Calculations on the band of the bend of OH bonded to Si (mixed with the Si-O stretch of OH bonded to Si; the lower in wavenumber of 2 such; one mode per cell) at the reacting site after the step O-H* + SiMe3(OEt) → O-SiMe2(OEt)* + CH4 on α-cristobalite SiO2(101) with 4.9 single silanols per nm² (1.6 nm² cell) with DFT-PBEsol (remark: such values missed their lab check in r2SCAN+rVV10; the product may have lower forms) yield a harm. freq. of 876 1/cm.